crystal & symmetry & system & method & remark & formation energy [eV] \\
\hline
TiAl6 & C2/m & neutral Ti vacancy, 56-atom cell, Ti-rich & DFT-r2SCAN & - & 1.87 \\
RhIr₂Fe & Pmm2 & neutral iridium vacancy (VIr) (next to 4 Fe, 6 Ir and 2 Rh), 32 atoms per supercell, pure elements as reference & PET-OMat-S (machine-learned potential) & not the ground state & 2.15 \\
Ga₆Cu₃La₂ & P31m & neutral gallium vacancy (VGa) (3-fold site), 33 atoms per supercell, pure elements as reference & DFT-r2SCAN & - & 1.91 \\
Zn₂HgCd₃Te₆ & P3m1 & neutral cadmium vacancy (VCd) (site 3 of 3), 36 atoms per supercell, pure elements as reference & PET-OMat-S (machine-learned potential) & - & 1.96 \\
InAu₄Pd & C2/m & neutral gold vacancy (VAu) (next to 7 Au, 3 In and 2 Pd), 36 atoms per supercell, pure elements as reference & DFT-PBEsol & - & 0.60 \\
Pt₂YCa & P4/mmm & neutral platinum-on-calcium antisite (PtCa), 32 atoms per supercell, pure elements as reference & DFT-r2SCAN & - & 1.79 \\
Al₃Co₄Ti₂ & P3̄m1 & neutral cobalt vacancy (VCo) (8-fold site), 36 atoms per supercell, pure elements as reference & SevenNet-0 (machine-learned potential) & - & 1.03 \\
Co₄Fe₃ & I4/mmm & neutral interstitial carbon (Cᵢ), 35-atom supercell, Fe-rich conditions & MS-B86bl & doubtful: it includes the strain energy of another functional's geometry & 1.96 \\